First-principles data

| formula | system | method | remark | quadrupole coupling C_Q of ¹⁷O [MHz] | field-gradient asymmetry η |
|---|---|---|---|---|---|
| amorphous InGaZnO4 | O atom (bonded to 1 In and 3 Zn; 3.56 Å from the defect) at interstitial H (charge -1; as a hydroxyl; nearest metals Ga at 2.7 Å, In at 2.8 Å, In at 2.8 Å, Zn at 2.9 Å and In at 2.9 Å) | r²SCAN | such values missed their lab check; a learned potential made the glass; it may ionize in a larger cell; metals trap two of the electrons, and in HSE06 such forms are almost never as stable as charge +1 | -1.10 | 0.81 |